Calculated properties

Crystal	Case	Method	Remark	Result
indium gallium oxide (amorphous, 1 In per 2 Ga)	O atom (bonded to 1 In and 3 Ga; 2.72 Å from the defect) at an O vacancy holding two H (charge 0; as two H on metals; the missing O was bonded to 2 In and 1 Ga; nearest metals Ga at 1.9 Å, Ga at 2.7 Å, In at 2.9 Å, Ga at 3.2 Å and In at 3.3 Å)	r²SCAN	not checked against measurements; a learned potential made the glass; with the core hole its sign may differ	initial-state contribution to the O 1s binding energy shift from the average over O atoms in the defect-free film 0.49 eV; initial-state chemical shift of the O 1s XPS binding energy from the same atom's defect-free value -0.22 eV
amorphous multicomponent oxide with In, Ga and Zn cations in a mole ratio of 2:1:3	O atom (bonded to 1 In, 1 Ga and 2 Zn; 3.08 Å from the defect) at an O vacancy (charge +2; the missing O was bonded to 2 In and 1 Zn; nearest metals Zn at 2.3 Å, In at 2.3 Å, In at 2.8 Å, In at 3.1 Å and In at 3.2 Å)	r²SCAN	not checked against measurements; a learned potential made the glass; without the cell's charged background, about 0.2 eV higher per unit of positive charge; with the core hole its sign may differ	initial-state contribution to the O 1s binding energy shift from the average over O atoms in the defect-free film 0.45 eV; initial-state chemical shift of the O 1s XPS binding energy from the same atom's defect-free value 0.03 eV
amorphous Ga-Zn oxide (Ga:Zn = 2:1)	O atom (bonded to 1 Ga and 2 Zn; 1.66 Å from the defect) at interstitial H (charge +1; as a hydroxyl; nearest metals Ga at 2.4 Å, Zn at 2.5 Å, Ga at 2.5 Å, Ga at 2.6 Å and Zn at 3.3 Å)	r²SCAN	not checked against measurements; a learned potential made the glass; without the cell's charged background, about 0.2 eV higher per unit of positive charge; with the core hole its sign may differ	initial-state contribution to the O 1s binding energy shift from the average over O atoms in the defect-free film 0.39 eV; initial-state chemical shift of the O 1s XPS binding energy from the same atom's defect-free value 0.63 eV
amorphous multicomponent oxide with In, Ga and Zn cations in a mole ratio of 3:1:1	O atom (bonded to 1 In and 2 Ga; 3.44 Å from the defect) at interstitial H (charge +1; as a hydroxyl; nearest metals In at 2.6 Å, Ga at 2.7 Å, In at 2.7 Å, In at 2.8 Å and In at 2.8 Å)	r²SCAN	not checked against measurements; a learned potential made the glass; without the cell's charged background, about 0.2 eV higher per unit of positive charge; with the core hole its sign may differ	initial-state contribution to the O 1s binding energy shift from the average over O atoms in the defect-free film -0.06 eV; initial-state chemical shift of the O 1s XPS binding energy from the same atom's defect-free value 0.04 eV
amorphous-phase In2O3	O atom (neighbours In at 2.08 Å (which has 5 O), In at 2.13 Å (5 O), In at 2.15 Å (6 O), In at 2.46 Å (6 O); 3.92 Å from the defect) at interstitial H (charge -1; as H on metal; nearest metals In at 2.1 Å, In at 2.2 Å, In at 2.4 Å, In at 2.5 Å and In at 3.2 Å)	r²SCAN	not checked against measurements; a learned potential made the glass; usually not the lowest form at this charge; includes a lasting rearrangement of the glass; without the cell's charged background, about 0.2 eV higher per unit of positive charge; with the core hole its sign may differ	initial-state contribution to the O 1s binding energy shift from the average over O atoms in the defect-free film -0.24 eV; initial-state chemical shift of the O 1s XPS binding energy from the same atom's defect-free value -0.47 eV
gallium zinc oxide (amorphous, 1 Ga per 1 Zn)	O atom (bonded to 2 Ga and 1 Zn; 3.19 Å from the defect) at an O vacancy holding one H (charge -1; as H on metal; the missing O was bonded to 2 Ga and 1 Zn; nearest metals Ga at 1.9 Å, Zn at 2.1 Å, Ga at 2.6 Å, Zn at 3.0 Å and Zn at 3.1 Å)	r²SCAN	not checked against measurements; a learned potential made the glass; metals trap two of the electrons; without the cell's charged background, about 0.2 eV higher per unit of positive charge; with the core hole its sign may differ	initial-state contribution to the O 1s binding energy shift from the average over O atoms in the defect-free film -0.33 eV; initial-state chemical shift of the O 1s XPS binding energy from the same atom's defect-free value -0.26 eV
amorphous InGaZnO4 of low density (4.75 g/cm³)	O atom (bonded to 1 In and 3 Zn; 3.15 Å from the defect) at two interstitial H from a split H2 (charge 0; as one H on metal and a hydroxyl; the metals nearest to either H are Zn at 1.9 Å, In at 1.9 Å, Ga at 2.4 Å, In at 2.5 Å and Zn at 3.2 Å)	r²SCAN	not checked against measurements; a learned potential made the glass; with the core hole its sign may differ	initial-state contribution to the O 1s binding energy shift from the average over O atoms in the defect-free film -0.18 eV; initial-state chemical shift of the O 1s XPS binding energy from the same atom's defect-free value -0.36 eV
amorphous-phase Ga2O3	O atom (bonded to 3 Ga; 3.46 Å from the defect) (the lower in shift of 2 such) at an O vacancy (charge +2; the missing O was bonded to 3 Ga; nearest metals Ga at 1.6 Å, Ga at 2.0 Å, Ga at 2.1 Å, Ga at 3.6 Å and Ga at 3.6 Å)	r²SCAN	not checked against measurements; a learned potential made the glass; includes a lasting rearrangement of the glass; without the cell's charged background, about 0.2 eV higher per unit of positive charge; with the core hole its sign may differ	initial-state contribution to the O 1s binding energy shift from the average over O atoms in the defect-free film 0.36 eV; initial-state chemical shift of the O 1s XPS binding energy from the same atom's defect-free value -0.14 eV
amorphous multicomponent oxide with In, Ga and Zn cations in a mole ratio of 3:2:1	O atom (bonded to 3 In and 1 Ga; 3.30 Å from the defect) at an O vacancy with two H 2.1 and 4.1 Å away (charge +2; as one H on metal and a hydroxyl; the missing O was bonded to 1 In and 2 Ga; the metals nearest to the vacant site are Ga at 2.4 Å, In at 2.5 Å, Ga at 2.6 Å, In at 3.2 Å and In at 3.3 Å)	r²SCAN	not checked against measurements; a learned potential made the glass; without the cell's charged background, about 0.2 eV higher per unit of positive charge; with the core hole its sign may differ	initial-state contribution to the O 1s binding energy shift from the average over O atoms in the defect-free film 0.85 eV; initial-state chemical shift of the O 1s XPS binding energy from the same atom's defect-free value 0.27 eV
gallium zinc oxide (amorphous, 5 Ga per 1 Zn)	O atom (bonded to 1 Ga and 2 Zn; 3.90 Å from the defect) at interstitial H (charge +1; as a hydroxyl; nearest metals Ga at 2.4 Å, Ga at 2.5 Å, Ga at 2.5 Å, Zn at 3.0 Å and Ga at 3.1 Å)	r²SCAN	not checked against measurements; a learned potential made the glass; without the cell's charged background, about 0.2 eV higher per unit of positive charge; with the core hole its sign may differ	initial-state contribution to the O 1s binding energy shift from the average over O atoms in the defect-free film -0.21 eV; initial-state chemical shift of the O 1s XPS binding energy from the same atom's defect-free value 0.03 eV
indium zinc oxide (amorphous, 1 In per 5 Zn)	O atom (bonded to 2 In and 2 Zn; 3.61 Å from the defect) at an O vacancy holding one H (charge -1; as H on metal; the missing O was bonded to 2 In and 1 Zn; nearest metals In at 1.7 Å, Zn at 1.8 Å, In at 2.6 Å, Zn at 2.8 Å and In at 3.0 Å)	r²SCAN	not checked against measurements; a learned potential made the glass; it may ionize in a larger cell; metals trap two of the electrons, and in HSE06 such forms are almost never as stable as charge +1; without the cell's charged background, about 0.2 eV higher per unit of positive charge; with the core hole its sign may differ	initial-state contribution to the O 1s binding energy shift from the average over O atoms in the defect-free film 0.03 eV; initial-state chemical shift of the O 1s XPS binding energy from the same atom's defect-free value -0.10 eV
gallium zinc oxide (amorphous, 1 Ga per 2 Zn)	O atom (bonded to 2 Ga and 1 Zn; 3.99 Å from the defect) at an O vacancy holding two H (charge +2; as one H on metal and a hydroxyl; the missing O was bonded to 2 Ga and 1 Zn; nearest metals Ga at 1.9 Å, Ga at 1.9 Å, Ga at 2.9 Å, Zn at 3.0 Å and Zn at 3.3 Å)	r²SCAN	not checked against measurements; a learned potential made the glass; without the cell's charged background, about 0.2 eV higher per unit of positive charge; with the core hole its sign may differ	initial-state contribution to the O 1s binding energy shift from the average over O atoms in the defect-free film -0.26 eV; initial-state chemical shift of the O 1s XPS binding energy from the same atom's defect-free value -0.14 eV
indium zinc oxide (amorphous, 2 In per 1 Zn)	O atom (bonded to 2 In and 1 Zn; to 2 In and 2 Zn without the defect; 3.13 Å from the defect) at interstitial H (charge -1; as a hydroxyl; nearest metals In at 2.4 Å, In at 2.7 Å, In at 2.7 Å, In at 3.3 Å and In at 3.4 Å)	r²SCAN	not checked against measurements; a learned potential made the glass; it may ionize in a larger cell; metals trap two of the electrons, and in HSE06 such forms are almost never as stable as charge +1; without the cell's charged background, about 0.2 eV higher per unit of positive charge; with the core hole its sign may differ	initial-state contribution to the O 1s binding energy shift from the average over O atoms in the defect-free film -0.40 eV; initial-state chemical shift of the O 1s XPS binding energy from the same atom's defect-free value -0.59 eV
amorphous multicomponent oxide with In, Ga and Zn cations in a mole ratio of 4:1:1	O atom (bonded to 2 In and 1 Zn; to 2 In and 1 Ga without the defect; 1.54 Å from the defect) at an O vacancy (charge +2; the missing O was bonded to 2 In and 1 Zn; nearest metals Zn at 1.9 Å, In at 1.9 Å, In at 2.3 Å, In at 3.1 Å and In at 3.2 Å)	r²SCAN	not checked against measurements; a learned potential made the glass; without the cell's charged background, about 0.2 eV higher per unit of positive charge; with the core hole its sign may differ	initial-state contribution to the O 1s binding energy shift from the average over O atoms in the defect-free film -0.17 eV; initial-state chemical shift of the O 1s XPS binding energy from the same atom's defect-free value 0.09 eV
amorphous In-Ga-Zn oxide (In:Ga:Zn = 2:3:1)	O atom (bonded to 4 In; 3.87 Å from the defect) at interstitial H (charge +1; as a hydroxyl; nearest metals Ga at 2.5 Å, Ga at 2.6 Å, Ga at 2.6 Å, Zn at 2.7 Å and In at 2.8 Å)	r²SCAN	not checked against measurements; a learned potential made the glass; without the cell's charged background, about 0.2 eV higher per unit of positive charge; with the core hole its sign may differ	initial-state contribution to the O 1s binding energy shift from the average over O atoms in the defect-free film 0.35 eV; initial-state chemical shift of the O 1s XPS binding energy from the same atom's defect-free value -0.01 eV
indium gallium oxide (amorphous, 3 In per 1 Ga)	O atom (bonded to 3 In and 1 Ga; 2.84 Å from the defect) at an O vacancy (charge +2; the missing O was bonded to 3 In; nearest metals In at 2.5 Å, In at 2.6 Å, In at 2.9 Å, Ga at 3.1 Å and In at 3.2 Å)	r²SCAN	not checked against measurements; a learned potential made the glass; includes a lasting rearrangement of the glass; without the cell's charged background, about 0.2 eV higher per unit of positive charge; with the core hole its sign may differ	initial-state contribution to the O 1s binding energy shift from the average over O atoms in the defect-free film 0.77 eV; initial-state chemical shift of the O 1s XPS binding energy from the same atom's defect-free value 0.13 eV
indium gallium oxide (amorphous, 1 In per 5 Ga)	O atom (neighbours Ga at 1.86 Å (which has 4 O), Ga at 1.92 Å (5 O), In at 2.12 Å (5 O); 3.59 Å from the defect) at an O vacancy (charge 0; the missing O was bonded to 1 In and 2 Ga; nearest metals Ga at 1.5 Å, In at 1.8 Å, Ga at 2.3 Å, Ga at 3.2 Å and Ga at 3.4 Å)	r²SCAN	not checked against measurements; a learned potential made the glass; with the core hole its sign may differ	initial-state contribution to the O 1s binding energy shift from the average over O atoms in the defect-free film 0.00 eV; initial-state chemical shift of the O 1s XPS binding energy from the same atom's defect-free value -0.56 eV
amorphous In-Ga-Zn oxide (In:Ga:Zn = 1:2:1)	O atom (bonded to 1 Ga and 3 Zn; to 1 Ga and 2 Zn without the defect; 2.75 Å from the defect) at interstitial H (charge -1; as H on metal; nearest metals Zn at 1.6 Å, Ga at 1.8 Å, Ga at 2.6 Å, Ga at 3.2 Å and In at 3.2 Å)	r²SCAN	not checked against measurements; a learned potential made the glass; usually not the lowest form at this charge; includes a lasting rearrangement of the glass; without the cell's charged background, about 0.2 eV higher per unit of positive charge; with the core hole its sign may differ	initial-state contribution to the O 1s binding energy shift from the average over O atoms in the defect-free film 0.25 eV; initial-state chemical shift of the O 1s XPS binding energy from the same atom's defect-free value 0.17 eV
gallium zinc oxide (amorphous, 1 Ga per 5 Zn)	O atom (neighbours Zn at 1.95 Å (which has 4 O), Zn at 1.97 Å (4 O), Zn at 1.98 Å (4 O), Zn at 1.99 Å (4 O)), defect-free quenched configuration #4	r²SCAN	not checked against measurements; a learned potential made the glass	initial-state contribution to the O 1s binding energy shift from the average over O atoms in the defect-free film 0.00 eV
indium zinc oxide (amorphous, 5 In per 1 Zn)	O atom (bonded to 4 In; 3.97 Å from the defect) at an O vacancy (charge +2; the missing O was bonded to 4 In; nearest metals In at 2.2 Å, In at 2.2 Å, In at 2.4 Å, In at 2.4 Å and In at 3.0 Å)	r²SCAN	not checked against measurements; a learned potential made the glass; without the cell's charged background, about 0.2 eV higher per unit of positive charge; with the core hole its sign may differ	initial-state contribution to the O 1s binding energy shift from the average over O atoms in the defect-free film 0.21 eV; initial-state chemical shift of the O 1s XPS binding energy from the same atom's defect-free value 0.15 eV
indium gallium oxide (amorphous, 2 In per 1 Ga)	O atom (bonded to 2 In and 2 Ga; 3.88 Å from the defect) at an O vacancy (charge 0; the missing O was bonded to 3 In; nearest metals In at 1.6 Å, In at 1.9 Å, In at 2.3 Å, In at 3.3 Å and In at 3.5 Å)	r²SCAN	not checked against measurements; a learned potential made the glass; with the core hole its sign may differ	initial-state contribution to the O 1s binding energy shift from the average over O atoms in the defect-free film 0.88 eV; initial-state chemical shift of the O 1s XPS binding energy from the same atom's defect-free value 0.02 eV
amorphous In-Ga-Zn oxide (In:Ga:Zn = 1:3:6)	O atom (bonded to 4 Zn; 3.80 Å from the defect) at an O vacancy (charge 0; the missing O was bonded to 2 Ga and 1 Zn; nearest metals Ga at 1.5 Å, Ga at 1.6 Å, Zn at 2.4 Å, Ga at 3.3 Å and Zn at 3.5 Å)	r²SCAN	not checked against measurements; a learned potential made the glass; with the core hole its sign may differ	initial-state contribution to the O 1s binding energy shift from the average over O atoms in the defect-free film 0.59 eV; initial-state chemical shift of the O 1s XPS binding energy from the same atom's defect-free value 0.42 eV
indium zinc oxide (amorphous, 1 In per 2 Zn)	O atom (bonded to 1 In and 3 Zn; 2.91 Å from the defect) at an O vacancy (charge +2; the missing O was bonded to 3 In and 1 Zn; nearest metals In at 2.2 Å, Zn at 2.2 Å, In at 2.5 Å, In at 2.5 Å and Zn at 3.2 Å)	r²SCAN	not checked against measurements; a learned potential made the glass; includes a lasting rearrangement of the glass; without the cell's charged background, about 0.2 eV higher per unit of positive charge; with the core hole its sign may differ	initial-state contribution to the O 1s binding energy shift from the average over O atoms in the defect-free film 0.23 eV; initial-state chemical shift of the O 1s XPS binding energy from the same atom's defect-free value 0.40 eV
amorphous multicomponent oxide with In, Ga and Zn cations in a mole ratio of 1:1:2	O atom (bonded to 1 In and 3 Zn; 3.30 Å from the defect) at an O vacancy holding one H (charge -1; as H on metal; the missing O was bonded to 1 In, 1 Ga and 2 Zn; nearest metals In at 1.7 Å, Zn at 2.1 Å, Zn at 2.2 Å, Ga at 2.6 Å and Ga at 3.5 Å)	r²SCAN	not checked against measurements; a learned potential made the glass; metals trap two of the electrons, and in HSE06 such forms are almost never as stable as charge +1; without the cell's charged background, about 0.2 eV higher per unit of positive charge; with the core hole its sign may differ	initial-state contribution to the O 1s binding energy shift from the average over O atoms in the defect-free film 0.23 eV; initial-state chemical shift of the O 1s XPS binding energy from the same atom's defect-free value 0.08 eV